Formula & Case & Functional & Remark & Initial-state Bader charge of Ni (no core hole) [e] & Bader charge of Ni with the core hole (hole charge included) [e] \\
\hline
NiSi(010) (clean surface, Pnma indexing, b = shortest axis) & surface Ni atom (bonded to 4 Si, and to Cl of the adsorbate; 0.1 Å above the adsorbate-free surface's top heavy atom) beside reacted Si2Cl6 (split into Cl4Si2 (on Ni and Si) and 2 × Cl (on Si)), coverage 0.89 per nm² & r2SCAN on r2SCAN+rVV10 geometries & the thin slab distorts; the surface is metastable, as it has a lower form; other products may be lower & -0.29 & 0.07 \\